Simulation summary

Crystal & Case & Theory & Static k value perpendicular to the c-axis at fixed strain & Static dielectric tensor component ε$_{33}$ at fixed strain \\
\hline
wurtzite AlN with Sr on 8.33% of the cation sites and Sn on 8.33% of the cation sites & stress-free, one quasi-random Al40Sr4Sn4N48 cell & HSE06 & 8.77 & 10.94 \\